Calculated properties

formula & symmetry & method & remark & result \\
\hline
TlCaHfF7 & Cmcm & r²SCAN shifted to the HSE06 gap & - & refractive index n$_a$ at 589 nm 1.60; index of refraction along b at a wavelength of 589 nm 1.61; refractive index at 589 nm for light polarized along c 1.60 \\
Li$_6$V$_2$O$_7$ & P$\bar{1}$, #2 & HSE06 & - & computed band gap E$_g$ 3.0 eV \\
Ca12Ag6In & Im-3 & r2SCAN & - & optical dielectric constant (real part, 633 nm) -9.1; ε$_2$ at 633 nm 11 \\
WIr2 & Pnma & r2SCAN & - & W 5d contribution to N(E$_F$) in states per eV per W atom 0.22; Ir 5d contribution to N(E$_F$) in states per eV per Ir atom 0.21 \\
HfPd$_9$Ag$_2$ & P4/mmm, #123 & r2SCAN & - & formation energy -0.3 eV atom⁻¹ \\
SrCaPd & P21/c & r2SCAN & - & average QTAIM charge of Sr 1.17 e; average QTAIM charge of Ca 1.03 e; average QTAIM charge of Pd -2.20 e \\
Sr$_4$V$_2$O$_4$(Se$_2$O$_5$)(SeO$_3$)$_4$ & Fdd2, #43 & r2SCAN & - & EFG V$_{zz}$ (V) 5.70 ×10²¹ V/m²; vanadium electric field gradient (EFG) asymmetry parameter 0.91; unsigned quadrupole coupling constant (QCC) of V 7.16 MHz; highest V NQR frequency 1.40 MHz \\
Ca3Cu2Zn4 & C2/m & r2SCAN & metallic, and in good metals electrons carry most of the heat & B/G 2.86; v$_l$ 4.04 km s⁻¹; sound velocity v$_T$ (shear mode) 1.97 km s⁻¹; mean sound speed 2.21 km s⁻¹; Debye temperature θ$_D$ 241 K; κ$_{min}$ 0.59 W/m·K \\